Computed values

LAK on r2SCAN geometries run on Ge (Fd-3m) substitutionally doped with 1.4×10²¹ cm⁻³ Ga (3.12 at.%), regularly spaced neutral dopants, constrained to the pristine r2SCAN cell, no SO coupling, CBM assigned to the L point (remark: not checked against measurements) finished: calculated intrinsic band gap of the host material = 0.754 eV
TASK on r2SCAN geometries run on 3C-SiC (F-43m) with P on 3.12% of the C sites (1.5×10²¹ cm⁻³), periodic array of neutral dopants, at the undoped r2SCAN lattice, no spin-orbit coupling (remark: not checked against measurements) finished: calculated intrinsic band gap of the host material = 1.990 eV
r2SCAN run on indium-doped germanium (Fd-3m) with a substitutional dopant concentration of 2.0×10²⁰ cm⁻³ (0.463 at.%), regularly spaced neutral dopants, constrained to the pristine r2SCAN cell, no SO coupling, CBM assigned to the L point (remark: not checked against measurements; the band edge that is followed isn't the host's outermost in this method) finished: calculated intrinsic band gap of the host material = 0.448 eV
r2SCAN run on tellurium-doped Si3Ge (P-4m2) containing 2.5×10²⁰ cm⁻³ of substitutional Te_Ge (2.08% of that sublattice), chemically ordered alloy, periodic neutral impurities, r2SCAN lattice of the undoped host, spin-orbit coupling neglected (remark: not checked against measurements) finished: calculated intrinsic band gap of the host material = 0.553 eV
LAK on r2SCAN geometries run on thallium-doped SiGe (F-43m) with a dopant concentration of 3.7×10²⁰ atoms/cm³ (1.56% of the germanium replaced), chemically ordered alloy, periodic neutral impurities, r2SCAN lattice of the undoped host, spin-orbit coupling neglected (remark: not checked against measurements) finished: calculated intrinsic band gap of the host material = 1.111 eV
r2SCAN on r2SCAN+rVV10 geometries run on 2H-MoS2 (P63/mmc) with As on 2.08% of the S sites (7.7×10²⁰ cm⁻³), bulk layered crystal, periodic array of neutral dopants, at the undoped r2SCAN+rVV10 lattice, no spin-orbit coupling (remark: not checked against measurements) finished: calculated intrinsic band gap of the host material = 1.030 eV
TASK on r2SCAN geometries run on Si (Fd-3m) substitutionally doped with 1.5×10²¹ cm⁻³ Ga (3.12 at.%), neutral dopants on a regular lattice, r2SCAN cell of the dopant-free crystal, SOC off (remark: not checked against measurements) finished: calculated intrinsic band gap of the host material = 1.024 eV
HSE06 on r2SCAN geometries run on 4H polytype of SiC (P6₃mc) in which germanium occupies 1.56% of the silicon sites (7.6×10²⁰ dopants per cm³), charge-neutral periodic doping, hexagonal site bonded to 4 carbon atoms, cell fixed to the undoped r2SCAN lattice, dopant site symmetry 3m, no spin-orbit interaction (remark: not checked against measurements) finished: calculated intrinsic band gap of the host material = 3.136 eV
r2SCAN run on F-43m SiGe with [Tl_Ge] = 1.5×10²¹ cm⁻³ (6.25% of Ge sites), chemically ordered alloy, periodic neutral impurities, r2SCAN lattice of the undoped host, spin-orbit coupling neglected (remark: not checked against measurements) finished: calculated intrinsic band gap of the host material = 0.774 eV
TASK on r2SCAN geometries run on F-43m GaAs with [Al_Ga] = 1.4×10²¹ cm⁻³ (6.25% of Ga sites), neutral dopants on a regular lattice, r2SCAN cell of the dopant-free crystal, SOC off (remark: not checked against measurements) finished: calculated intrinsic band gap of the host material = 1.537 eV, calculated Eg between filled and empty bands (doped supercell, sampled k-points) = 1.653 eV
TASK on r2SCAN geometries run on 4H polytype of SiC (P6₃mc) in which germanium occupies 0.781% of the carbon sites (3.8×10²⁰ dopants per cm³), neutral impurity under periodic boundary conditions, cubic-like (k) site surrounded by 4 Si, site-symmetry group 3m, cell held at the undoped r2SCAN lattice, without spin-orbit coupling (remark: not checked against measurements) finished: calculated intrinsic band gap of the host material = 2.955 eV
HSE06 on r2SCAN geometries run on 4H-SiC (P63mc) with N on 2.78% of the C sites (1.3×10²¹ cm⁻³), periodic array of neutral dopants, site beside 4 Si (hexagonal), at the undoped r2SCAN lattice, site symmetry 3m, no spin-orbit coupling (remark: not checked against measurements) finished: calculated intrinsic band gap of the host material = 3.137 eV